Calculated properties

When GeBiSbSe<sub>4</sub> (space group #8) is calculated with WC (remark: doubtful: it includes the strain energy of another functional's geometry), the total energy with respect to the Pm configuration with 67% unlike-atom pairs is 2.131 meV per atom.

When Ga<sub>2</sub>InNAsP (space group #8) is calculated with MACE-MPA-0 (machine-learned potential), the total energy with respect to the Pm configuration with 67% unlike-atom pairs is 3.815 meV per atom.